DFT results

the reaction IrF2* + H* → IrF* + HF* on Ir(100) / rev-vdW-DF2 / iridium-fluorine distance in the activated complex (bond being broken) 2.10 Å / TS F···H distance (bond formation) 1.44 Å / magnitude of the TS imaginary frequency with the slab atoms held fixed 526 1/cm / net QTAIM charge on the adsorbate in the transition state -0.17 e / ZPE(TS) − ZPE(reactant state) -0.04 eV
IrF6* → IrF5* + F* elementary reaction on Si-terminated IrSi ((011) facet, axes b < a < c) with an Ir precoverage of 19.1 per nm², 1.57 nm² cell / rev-vdW-DF2 (remark: the surface itself rearranges) / iridium-fluorine distance in the activated complex (bond being broken) 2.60 Å / magnitude of the TS imaginary frequency with the slab atoms held fixed 44 1/cm / net QTAIM charge on the adsorbate in the transition state -1.35 e / ZPE(TS) − ZPE(reactant state) -0.01 eV